alpha-Ga2O3 (R-3c, rhombohedral), interstitial cobalt atom (Co_i) | r2SCAN with HSE06 band edges (remark: a lower state may be missing; a further charge may be stable) | minimum stable charge q_min 0.00 e
addition reaction MoO2I2 + BH3 → MoH(O)(BH2O)I2 in the gas phase | r2SCAN-D4//ωB97X-D3(BJ) (remark: not checked against measurements) | enthalpy change of the reaction at 298 K -100.8 kJ/mol
CH3CH2OH* dissociation to CH3CHOH* + H* on F/Ir(111) with 11.6 F atoms/nm², surface cell area 1.03 nm² | harmonic transition-state theory on RPBE//rev-vdW-DF2 | log10(k1/s⁻¹), forward step, T = 200 °C 6.3 | log10(k1/s⁻¹), forward step, T = 300 °C 7.5 | log10(k1/s⁻¹), forward step, T = 400 °C 8.3 | log10 of the reverse rate constant in s⁻¹ at 300 °C, per site at unit coverages 8.7
N on O's site in amorphous In-Ga-Zn oxide (In:Ga:Zn = 3:1:1), at an O site originally bonded to Ga at 1.85 Å, Ga at 1.95 Å, In at 2.16 Å | HSE06 (relaxed in HSE06) (remark: a learned potential made the glass; not checked against measurements, and a related check on crystals missed; the RPA puts such levels lower in energy; one site in one model) | (+1/-1) transition level below the conduction band -0.11 eV
Pt5HgP (P4/mmm), r2SCAN structure | PBEsol + Boltzmann transport with a constant mean free path (remark: the same calculation in r2SCAN missed its lab check; a component's sign depends on the scattering that is assumed) | low-field Hall coefficient R0 for H ∥ a at T = 295 K 5.04 ×10⁻¹⁰ m³/C | low-field ordinary Hall coefficient RH at 295 K for B ∥ c 1.98 ×10⁻¹⁰ m³/C | direction-averaged initial slope dρ_H/dB of the ordinary Hall resistivity at 295 K (negative if electron-like) 4.02 ×10⁻¹⁰ m³/C
clean (111) facet of Pt, reaction Hf(OtBu)4 → C16H35HfO4* + H* (by C-H scission; Hf(OtBu)4 = tetrakis(tert-butoxo)hafnium), 1.67 nm² supercell | RPBE//r2SCAN+rVV10 (remark: r2SCAN+rVV10 missed its lab check on barriers; its electronic state is in doubt) | ΔE‡ (from the adsorbed state) 0.85 eV | transition-state energy relative to the separated reactants 3.09 eV
fivefold site of GaF3(01-12), reaction Ga* + 3 F* + Ga(NMe2)3(g) → Ga vacancy + GaF2(NMe2)(g) + GaF(NMe2)2(g) at a top Ga atom (originally bonded to 5 F), 2.01 nm² surface cell | HSE06-D3(BJ)//r2SCAN+rVV10 (remark: r2SCAN+rVV10 missed its lab check on which materials etch) | energy change of the overall reaction per etched atom 3.74 eV
a free-standing (11-20) film of 6 cation layers cut from α (corundum, R-3c) Al2O3, indexed on a 4.8 × 4.8 × 13.0 Å cell, with 4 H2O taken up on each face per 36 Å² cell | r2SCAN on r2SCAN+rVV10 geometries (remark: not checked against measurements) | energy relative to bulk corundum (α phase, R-3c) and isolated H2O at 0 K -85.3 meV per cation
Sc-doped polar orthorhombic Hf0.5Zr0.5O2 (Pca2₁) with Sc on 6.25% of cation sites and charge-compensating vacancies on 1.56% of O sites, ε = -3% (biaxial), (001) film, Hf15Zr15Sc2O63 SQS supercell, uniform P reversal along the tetragonal-mediated path | LDA (remark: the same calculation in r2SCAN+rVV10 missed its lab check; real films switch at far lower fields) | forward-switching intrinsic Ec, from the steepest gradient of the energy–polarization path 10.3 MV/cm | intrinsic coercive field from the maximum slope of the switching path, backward 10.1 MV/cm
dried a-SiO2 slab with a free OH coverage of 1.4 nm⁻² and strained Si exposed at the surface, surface O atom (bonded to 2 Si, and to Si of the adsorbate; 0.7 Å below the adsorbate-free surface's top heavy atom) beside intact adsorbed Si(nPr)(OMe)3, adsorption density 0.69 nm⁻² | PBEsol ΔSCF on r2SCAN+rVV10 geometries (remark: its lab check passed, but had no case like this; one small patch, and a learned potential made the glass; the surface is metastable, as it has a lower form) | O 1s BE (vs. E_vac of the adsorbate-free surface, one-point calibration to experiment) 538.39 eV | XPS chemical shift of O 1s from the substrate component 0.22 eV
2H-WSe2 (P6_3/mmc, hexagonal), lithium-for-tungsten substitution (LiW), growth conditions chosen to minimise the dopant's formation energy, chemical potentials of -2.13 eV (Li) and -1.83 eV (W) referenced to the elements | r2SCAN+rVV10 with HSE06 band edges (remark: an unsure finite-size correction; not checked against measurements) | energy of formation for net charge -4 with the electron chemical potential at the VBM 8.29 eV
interstitial H in amorphous In-Ga-Zn oxide (In:Ga:Zn = 10:1:1), charge 0, with H bonded to Zn at 1.75 Å, In at 2.23 Å, and 2.20 Å from the nearest O | r²SCAN (remark: a learned potential made the glass) | Bader charge of H -0.17 e
Heusler CuAuZn2, relaxed using the r2SCAN functional | r2SCAN + Boltzmann transport with a constant relaxation time (remark: this method missed its lab check on Hall coefficients for a constant mean free path; the lattice has imaginary phonons at 295 K in one or more functionals) | 295 K ordinary Hall coeff. (low field, − for electrons, + for holes) 0.411 ×10⁻¹⁰ m³/C
Al(100) without adsorbates, recoil ejection of Al from the surface, kick along the outward normal to the Al atom, which has 8 Al-Al bonds to the surface and is outermost, 1.27 nm² cell at 0 K | r²SCAN (remark: this method missed its lab check on differences between elements' cohesive energies) | energy to remove a neutral Al atom to infinity without relaxation 4.20 eV
cubic diamond (C), cerium substitutional (CeC), atoms exchanged with reservoirs of the pure elements | HSE06 (remark: not converged with the cell's size; a hybrid suits this metal reservoir poorly; not checked against measurements) | defect formation energy at mid-gap 16.91 eV | ground-state defect charge for EF − EV = Eg/2 0.00 e | energy of formation for net charge +2 with the electron chemical potential at the VBM 14.90 eV | energy of formation for net charge +1 with the electron chemical potential at the VBM 15.57 eV | energy of formation for net charge 0 with the electron chemical potential at the VBM 16.91 eV | energy of formation for net charge -1 with the electron chemical potential at the VBM 21.65 eV
gas-phase reaction Al(N(CH3)2)(C2H5)2 → Al(N(CH3)2)(C2H5) + C2H5 | ωB97M(2)//PBE0-D3(BJ) (remark: not checked against measurements) | reaction enthalpy ΔrH at T = 298 K 326.5 kJ/mol